First-principles data

amorphous In-Ga-Zn-O (In:Ga:Zn = 2:2:1), O atom (bonded to 2 In and 1 Ga at 1.92 to 2.18 Å), no defects, quench #3 by r2SCAN with semicore states (remark: such values missed their lab check; a learned potential made the glass) => quadrupole coupling C_Q of ¹⁷O 4.48 MHz
beta-SiC, (V(C) + H(i)) complex, 3C polytype, charge 0, spin 1/2, about C2v symmetry, nucleus: Si with 1 H at 1.63 Å and 3 C at 1.87 to 1.89 Å, with the most spin, mean of 2 alike by HSE (remark: the isotropic part lacks core polarization) => principal ²⁹Si hyperfine value (smallest in size) -240 MHz, principal ²⁹Si hyperfine value (middle in size) -242 MHz, principal ²⁹Si hyperfine value (largest in size) -348 MHz
the gas-phase dissociation Al(EtCp)Me2⁻ (rearranged) → Al(EtCp)Me + CH3⁻ by ωB97M-V//ωB97X-D3(BJ) (remark: not checked against measurements; the ion is at best metastable) => dissociation energy at 0 K 3.15 eV
Cl–Sn pair (neutral atoms, isolated), lowest-energy state found, separate α and β spatial orbitals by scalar-relativistic r2SCAN => net number of unpaired spins (0.6 Å apart) 1, net number of unpaired spins (0.7 Å apart) 1, net number of unpaired spins (0.8 Å apart) 1, net number of unpaired spins (0.9 Å apart) 1, net number of unpaired spins (1 Å apart) 1, net number of unpaired spins (1.1 Å apart) 1
the Σ29 (520)[001] symmetric tilt grain boundary in rock-salt TiN by LAK + Landauer transport (remark: the same calculation in r2SCAN missed its lab check on pure metals' clean boundaries) => specific resistance 1.55 fΩ m², mean electron reflection probability 65.2 %, Landauer conductance per area 0.4201 ×10¹⁵ S/m²
W (Pm-3n), F at a vacancy trap site, energetically most favorable W site by r2SCAN+rVV10 on rescaled r2SCAN geometries (remark: not checked against measurements) => log10 of the vacancies per host atom needed to trap half of the F (100 °C) -46.6, log10 of the vacancies per host atom needed to trap half of the F (400 °C) -26.1, log10 of the vacancies per host atom needed to trap half of the F (800 °C) -16.5
F on O's site in amorphous In-Ga oxide (In:Ga = 3:1), charge +1, as a fluoride ion, with F bonded to Ga at 1.86 Å, In at 2.18 Å by r²SCAN (remark: a learned potential made the glass) => highest harmonic wavenumber of the defect's atoms, with the host held 481 cm-1, Bader charge of that F -0.79 e
Cu–La pair (neutral atoms, isolated), zero of energy at infinitely separated atoms, lowest electronic state obtained by scalar-relativistic ωB97M-V (remark: not checked against measurements) => interaction energy (0.3 Å apart) 9718.2 eV, interaction energy (0.35 Å apart) 6538.2 eV, interaction energy (0.4 Å apart) 4562.4 eV, interaction energy (0.45 Å apart) 3194.3 eV, interaction energy (0.5 Å apart) 2284.4 eV, interaction energy (0.6 Å apart) 1259.3 eV